When a C atom (bonded to H and 2 C) of intact adsorbed aniline on pristine Co(0001) (coverage 1.19 × 10¹⁴ cm⁻²) is calculated with r2SCAN+rVV10, the bond length C-H is 1.09 Å, the shortest bond length C-C is 1.43 Å, the longest bond length C-C is 1.44 Å and the height above the adsorbate-free surface's top heavy atom is 2.0 Å. When an O atom (bonded to 1 In and 3 Zn at 1.98 to 2.06 Å) in amorphous InGaZnO4 (cooled at 3 K/ps) (defect-free, quenched sample 2) is calculated with r²SCAN (remark: such values missed their lab check; a learned potential made the glass), the quadrupole coupling C_Q of ¹⁷O is -2.71 MHz and the field-gradient asymmetry η is 0.70. When a free pair of neutral lithium and silicon atoms (lowest-energy spin-unrestricted solution found) is calculated with scalar-relativistic r2SCAN, the expectation value of S² (0.6 Å apart) is 0.78, the expectation value of S² (0.7 Å apart) is 0.78, the expectation value of S² (0.8 Å apart) is 0.78, the expectation value of S² (0.9 Å apart) is 0.78, the expectation value of S² (1 Å apart) is 0.78 and the expectation value of S² (1.1 Å apart) is 0.78. We ran r²SCAN on near-interfacial oxygen vacancy in the Al₂O₃/Si(001) system (0.2 Å into the amorphous Al2O3 from interface 1, the upper (001) face of Si against Al2O3, total charge +1, reaction: H in the O vacancy → the vacancy + H on a nearby anion) (remark: one path at one site in one model; not checked against measurements) and found that its reaction energy (final less initial state) is 0.15 eV. We ran rev-vdW-DF2 on HF_ads → F_ads + H_ads on the (111) surface of iridium (remark: not checked against measurements) and found that its reaction energy (each species adsorbed separately) is -0.08 eV. We ran transition-state theory on rev-vdW-DF2//r2SCAN+rVV10 on SiH3(NSi2H6) adsorbed on a full inhibitor layer of (dimethylamino)trimethylsilane (bound by SiMe3(NMe2) → SiC5H14N* + ½ H2; 2.0 per nm²), less one molecule per cell, on bare W(110) surface (1.48 nm² periodic slab model) (remark: not checked against measurements; with estimated vibrations) and found that its Arrhenius activation energy of molecular desorption (250 °C) is 6.12 eV, its log10 of the rate constant of molecular desorption in s⁻¹ (150 °C) is -51.3, its log10 of the rate constant of molecular desorption in s⁻¹ (250 °C) is -37.4 and its log10 of the rate constant of molecular desorption in s⁻¹ (350 °C) is -27.9. We ran HSE on Zn_{Si} in sinoite (disilicon dinitride oxide) (q = +1, S = 3/2, approximately C1 symmetry) (remark: not fully relaxed) and found that its net spin on all the N atoms is 2.73 electrons, its net spin on all the O atoms is 0.22 electrons, its net spin on all the Si atoms is 0.01 electrons and its net spin on all the Zn atoms is 0.04 electrons. When an isolated neutral Ti–Ti atom pair (pair energy minus the sum of the isolated-atom energies, lowest state found) is calculated with scalar-relativistic MP2 (remark: not checked against measurements), the interaction energy (0.6 Å apart) is 535.3 eV, the interaction energy (0.7 Å apart) is 290.2 eV, the interaction energy (0.8 Å apart) is 165.5 eV, the interaction energy (0.9 Å apart) is 103.1 eV, the interaction energy (1 Å apart) is 62.43 eV and the interaction energy (1.1 Å apart) is 36.64 eV.